La2VMoN4 (P-6m2) / PET-MAD-S 1.6 (machine-learned potential) / bulk modulus: 194 GPa
moissanite-6H (SiC), P63mc symmetry prior to optimization / PET-OMat-S (machine-learned potential) / ΔE relative to Cm: -598.9 meV per atom
monoclinic InB$_3$P$_2$Sb$_2$ (Pm) / MACE-MPA-0 (machine-learned potential) (remark: without LO-TO splitting) / ω$_{max}$(Γ): 564 cm-1
beta-Si$_3$N$_4$, -1.2% isotropic strain within the (0001) plane / GFN1-xTB (tight binding) / E(ε) − E(0): 4.216 meV per atom / average in-plane stress (σ$_{xx}$ + σ$_{yy}$)/2 (tensile > 0): -5.021 GPa
LaYO3 (P3m1), +0.75% biaxial strain in the (10-10) plane / WC / atomic volume: 14.8 Å³/atom
tetragonal RhAuCd$_4$ (I422) / GGA-PBEsol / length of lattice vector a: 6.469 Å / unit cell dimension c: 5.602 Å / density: 10.62 g/cm3 / mean NN distance: 2.777 Å
Ni4GeSi3 (R3), -3% biaxial strain in the (0001) plane, other dimensions held / AM05 / DOS within ~0.2 eV of E$_F$: 0.353 states/eV per atom
tetragonal TiMoRu$_2$ (P4/mmm) / GGA-PBE / ΔE$_f$: -0.26 eV per atom
rhombohedral Mg$_2$SnGeO$_6$ (R3) / GGA-PBE / density: 5.140 g/cm3 / mean NN distance: 1.977 Å / length of lattice vector a: 5.176 Å / unit cell dimension c: 14.03 Å / avg. NN distance at the Sn site (6 neighbors): 2.089 Å
Mg8S3Se3Te2 (P3m1) / PET-OMat-S (machine-learned potential) / lowest q = 0 optical phonon frequency ν$_{opt}$ (minus sign if imaginary): 22.70 cm-1
MgZn5Te6 (Pmm2) / GGA-PBE (remark: doubtful: the cell isn't fully relaxed) / electron effective mass: 0.08 m_e
Hg2Ga (P-62m), on the lattice of Ag2Ga / GGA-PBE / DOS within ~0.2 eV of E$_F$: 0.327 states/eV per atom